First-principles data

Within PET-OMat-S (machine-learned potential), the Cu2NiMo (110) surface (#99) (thickness t = 9.1 Å) is found to have a surface energy of 2.13 J/m2.
Within r2SCAN+SOC, the AlCuW (11-20) surface (#151) (thickness t = 8.8 Å) is found to have a surface energy of 2.14 J/m2.
Within PBEsol, the YLuO4 (010) surface (#8) (thickness t = 3.6 Å) is found to have a surface energy of 1.28 J/m2.
the SnGaTi4 (11-20) surface (#187) (thickness t = 4.6 Å) was studied in r2SCAN, where its surface energy equals 1.59 J/m2.
the BiSnCuCo (11-20) surface (#156) (thickness t = 8.1 Å) was studied in SevenNet-l3i5 (machine-learned potential) (remark: doubtful: this method may have relaxed the cell to another structure than the given one), where its surface energy equals 0.75 J/m2.
Within PET-OMAD-S (machine-learned potential), the (11-20) surface of SrAl (R-3m) (6.7 Å film) is found to have a surface energy of 0.66 J/m2.
Within MS-B86bl, the Sc5SiS4 (110) surface (#87) (thickness t = 5.8 Å) (remark: doubtful: it includes the strain energy of another functional's geometry) is found to have a surface energy of 0.73 J/m2.
Within PBEsol, the gadolinium tantalate (010) surface (#13) (thickness t = 16.4 Å) is found to have a surface energy of 0.73 J/m2.
the InAgAu (100) surface (#129) (thickness t = 8.9 Å) was studied in BEEF-vdW (remark: doubtful: it includes the strain energy of another functional's geometry), where its surface energy equals 0.65 J/m2.
Within PBEsol, the (111) surface of Ra2Sn (Fm-3m) (9.8 Å film) is found to have a surface energy of 0.30 J/m2.
Within PBEsol, the (0001) surface of ScZr3In3 (P63/m) (12.2 Å film) is found to have a surface energy of 1.30 J/m2.
Within WC, the Bi2Au3Mg8 (010) surface (#65) (thickness t = 7.3 Å) (remark: doubtful: it includes the strain energy of another functional's geometry) is found to have a surface energy of 0.70 J/m2.